Pt_5 on fully CH3-terminated Si(111) (one CH3 on each top Si atom) was studied in r2SCAN+rVV10 (remark: this method missed its lab check; reactions weren't searched for, so a lower one may exist), where its energy of a surface-bond-breaking form relative to the ground-state intact form equals -7.51 eV.
Within r2SCAN+rVV10, a 5-atom Ni cluster on TiN(111) terminated by a complete NH layer at the positions of the next N layer (remark: an idealized termination; this method missed its lab check; reactions weren't searched for, so a lower one may exist) is found to have an energy of a surface-bond-breaking form relative to the ground-state intact form of -1.75 eV.
Within r2SCAN+rVV10, the clean m-HfO2(-111) surface with an adsorbed Re_2 cluster (remark: this method missed its lab check; reactions weren't searched for, so a lower one may exist) is found to have an energy of a surface-bond-breaking form relative to the ground-state intact form of -0.63 eV.
Within r2SCAN+rVV10, a cluster of 6 Nb atoms on α-cristobalite SiO2(101) terminated by 2.4 OSi(CH3)3 and 2.4 OH groups per square nanometer (remark: this method missed its lab check; reactions weren't searched for, so a lower one may exist) is found to have an energy of a surface-bond-breaking form relative to the ground-state intact form of -4.29 eV.
nickel cluster (n = 5) on a monolayer MoTe2 support was studied in r2SCAN+rVV10 (remark: this method missed its lab check; reactions weren't searched for, so a lower one may exist), where its energy of a surface-bond-breaking form relative to the ground-state intact form equals -3.55 eV.
a 3-atom Mg cluster on bare NiSi(010) (Pnma setting, b the shortest axis) was studied in r2SCAN+rVV10 (remark: the thin slab distorts; the surface is metastable, as it has a lower form; this method missed its lab check; reactions weren't searched for, so a lower one may exist), where its energy of a surface-bond-breaking form relative to the ground-state intact form equals 0.00 eV.